First-principles data

Formula & Space group & Case & Method & Remark & Result & measured \\
\hline
Ba3SnTi2O9 & Cmmm & - & revTPSS & doubtful & direction-averaged hole mass m$_{h}$ (harmonic mean) 1.209 m_0 & - \\
Mn$_{2}$CuAsSe$_{4}$ & Cm & - & PBEsol & doubtful: the gap is so narrow that the bands may be inverted & direction-averaged hole mass m$_{h}$ (harmonic mean) 1.022 m_0 & - \\
WSnO$_{5}$ & I4mm & - & PBEsol & doubtful & direction-averaged hole mass m$_{h}$ (harmonic mean) 1.506 m_0 & - \\
MgSnO2 & Imma & - & PBE+D3(BJ) & - & direction-averaged hole mass m$_{h}$ (harmonic mean) 0.460 m_0 & - \\
InGaAl2O6 & R3 & -1.5% uniaxial strain along [11-20] & PBEsol & doubtful & direction-averaged hole mass m$_{h}$ (harmonic mean) 1.610 m_0 & - \\
AlGa$_{2}$PAs$_{2}$ & P3m1 & (11-20) in-plane biaxial strain of +0.75% & r2SCAN & - & direction-averaged hole mass m$_{h}$ (harmonic mean) 0.186 m_0; energy difference ΔE with respect to the unstrained lattice 1.316 meV/atom; direction-averaged in-plane stress σ$_{ip}$ (positive for tension) 1.269 GPa & - \\
gallium nitride & - & - & PBE & - & direction-averaged hole mass m$_{h}$ (harmonic mean) 0.382 m_0 & hole mass = 0.8 m_e (wurtzite) \\
corundum-type gallium oxide & - & under uniaxial strain of -1% in the [0001] direction & PBEsol & - & direction-averaged hole mass m$_{h}$ (harmonic mean) 1.421 m_0; energy difference ΔE with respect to the unstrained lattice 0.927 meV/atom; uniaxial stress (+ tensile, − compressive) -2.828 GPa & - \\